DFT results

bare β-Ga2O3 (010) surface, C atom (in C2H5; bonded to 2 H and C, and to Ga of the surface) of reacted AlEt3 (split into C4H10Al (on Ga and O) and C2H5 (on Ga)), adsorbate coverage of 0.73 per nm² | r2SCAN ΔSCF on r2SCAN+rVV10 geometries (remark: not checked against measurements; the surface is metastable, as it has a lower form; other products may be lower) | core-level C 1s binding-energy shift (relative to C bonded to 2 H, C and Al in gaseous AlEt3): 0.03 eV | initial-state part of the C 1s shift (relative to C bonded to 2 H, C and Al in gaseous AlEt3): 1.35 eV | final-state (screening) part of the C 1s shift (relative to C bonded to 2 H, C and Al in gaseous AlEt3): -1.32 eV
Pd2Al3 [P-3m1], free-standing 0.63 nm diameter [0001] nanowire, 10 atoms per repeat, as Al6Pd4 | r2SCAN | mean change in bond length on relaxing from the ideal cut: -2.0 % | largest distance between nuclei across the wire: 4.7 Å
fluorine at the commensurate interface between Cu(111) and the Ta-terminated (0001) surface of trigonal Ta2N, 1 solute per 0.72 nm², 13:9 surface unit cell match, twist angle 13.9°, Ta2N strain -1.2% and -1.2% | RPBE (remark: the same calculation in r2SCAN missed its lab check; an idealized interface, with no sites tried inside the Ta2N; the conductor would break within itself first) | Rice-Wang change in the work of separation per solute atom (negative if embrittling) (solute on the Cu fracture surface): -1.21 eV
Si(OH)3-CF3 cluster (modelling a low-k film, as deposited or after a plasma) undergoing Si-C bond cleavage by OH⁻ in water, explicit solvation by 3 further H2O, 1 mol dm⁻³ etchant, by an associative mechanism | B3LYP-D4/C-PCM (remark: this method missed its lab check) | Gibbs energy rise at 25 °C (between the two points that set ωB97M-V's barrier): 63.6 kJ/mol
Mo3Si [Pm-3n], Ag migration by the vacancy mechanism, on Mo's site, paired with a vacancy of Mo, rich limits set by the pure elements or spontaneous vacancies, ignoring other compounds | optB86b-vdW on r2SCAN geometries (remark: the same calculation in r2SCAN missed its lab check; an upper bound; diffusion in real samples may be far faster) | activation energy of diffusion with equilibrium vacancies (Mo-rich): 3.91 eV | activation energy of diffusion with equilibrium vacancies (Si-rich): 3.50 eV
reaction Ru(cymene)(chd)* → Ru(cyclo[C(C(CH3)2)CHCHC(CH3)CHCH])(chd)* + H* on Ru(0001) precovered with 7.5 O per nm², 1.59 nm² cell, chd: 1,3-cyclohexadiene, cymene: p-cymene | rev-vdW-DF2 (remark: this method missed its lab check on clean surfaces' barriers; it binds differently on the clean surface) | energy of the transition state less that on the clean surface, both relative to the gas: 1.01 eV
gas-phase dissociation CoCp(CO)(thf) → Co(CO)(thf) + Cp, thf: tetrahydrofuran | ωB97M-V//ωB97X-D3(BJ) (remark: not checked against measurements; a ground state's spin is unsure) | bond dissociation energy at 0 K: 3.05 eV
amorphous In-Ga-Zn oxide (In:Ga:Zn = 2:1:3), O atom (neighbours Zn at 1.95 Å (which has 4 O), Zn at 2.02 Å (4 O), In at 2.14 Å (5 O), In at 2.35 Å (5 O)), defect-free, quenched sample 2, 1 eV broadening, energy scale calibrated to ZnO's measured peak | r2SCAN with a full core hole (remark: such values missed their lab check; a learned potential made the glass) | onset of the O K-edge absorption (where the cross-section reaches 0.25 Mb): 532.02 eV | centroid of the O K-edge absorption (over 528 to 548 eV): 538.18 eV | peak energy of the O K-edge absorption (1st of 2 peaks): 533.7 eV | peak energy of the O K-edge absorption (2nd of 2 peaks): 540.6 eV
amorphous oxide of In and Ga in the atomic ratio 1:5, O atom (bonded to 3 Ga; 2.36 Å from the defect) at an O vacancy (charge +2; the missing O was bonded to 1 In and 2 Ga; nearest metals In at 1.9 Å, Ga at 2.0 Å, Ga at 2.6 Å, Ga at 2.7 Å and In at 3.3 Å) | HSE06 on r2SCAN geometries (remark: such values missed their lab check; a learned potential made the glass; includes a lasting rearrangement of the glass) | quadrupole coupling C_Q of ¹⁷O: 7.05 MHz
cyclo-[CH2CH2CH2CHCH] on Al-terminated Ni2Al3(10-11) | optB88-vdW//rev-vdW-DF2 (remark: the same calculation in rev-vdW-DF2 missed its lab check on binding energies) | harmonic free energy of adsorption at 10 Pa (200 °C): -0.39 eV | harmonic free energy of adsorption at 10 Pa (300 °C): -0.12 eV | harmonic free energy of adsorption at 10 Pa (400 °C): 0.15 eV
rutile SnO2(110) hydroxylated with 4.7 terminal + 4.7 bridging OH nm⁻², with 2.3 OH nm⁻² exchanged for Br, 1.29 nm² surface cell | r2SCAN+rVV10 (remark: sensitive to the slab's thickness) | shift of the vacuum level from the unmodified surface (against the potential deep in the slab): 0.48 eV
the aqueous cleavage of the In-N bond of In(OH)F(H2O)-NHIn(OH)2(H2O) (a cluster model of InN) by HCl, 3 further explicit waters, etchant at 1 mol/L, its parts already together, a path on which the metal first binds the new group | r2SCAN-D4/SMD//B3LYP-D4 (remark: this method missed its lab check; the vibrations don't confirm a saddle; includes the metal's uptake of water; the metal may hold too few waters; forms with a further bridge, which can be much lower, were left out) | Gibbs energy of the first transition state relative to the separated reactants (In-Cl forms, 25 °C): -75.4 kJ/mol
gaseous Cr(CO)5(CNMe), name: pentacarbonyl(methyl isocyanide)chromium | PBE0-D3(BJ)//ωB97X-D3(BJ) (remark: the double hybrid and the other functionals disagree) | vertical ionization energy: 7.66 eV
zincblende carborundum, B-on-C substitution adjacent to a B-on-C substitution, 3C polytype, charge +1, spin 1/2, about Cs symmetry, nucleus: Si with 3 C at 1.86 to 1.90 Å and 1 B at 2.14 Å, 2.14 Å from the atom with the most spin, mean of 2 alike | HSE06 (remark: probably depends on the cell's size; the isotropic part lacks core polarization) | isotropic ²⁹Si hyperfine coupling a: -2.88 MHz | axial ²⁹Si hyperfine coupling b (A∥ = a + 2b): -5.71 MHz
ScF3(100) at its fivefold site, reaction Sc* + 3 F* + 2 CH3COOH(g) → Sc vacancy + ScF(CH3COO)2(g) + 2 HF(g) at a top Sc atom (originally bonded to 5 F), 1.62 nm² surface cell | ωB97M-V//r2SCAN+rVV10 (remark: r2SCAN+rVV10 missed its lab check on which materials etch; includes a rearrangement of the surface; the vacancy's form may be peculiar to r2SCAN+rVV10) | overall reaction energy per atom removed: 4.83 eV
amorphous SiO2 with 4.1 OH per nm², band of the bend of OH bonded to Si (the 2nd highest in wavenumber of 3 such; one mode per cell) at the reacting site after the step O-H* + O-MoOCl3* → (O)2MoOCl2* + HCl (earlier: MoOCl4 binds at O-H and loses Cl as HCl), 1.5 nm² cell | r2SCAN+rVV10 (remark: such values missed their lab check in r2SCAN+rVV10; one small patch, and a learned potential made the glass; the product may have lower forms) | harmonic wavenumber: 898 cm-1